{"formula": "ScSe2", "sg": "C2/m", "case": "(001) surface, 20.9 Å thick film", "xc": "PBEsol", "E_vac − E_CBM [eV]": 4.60}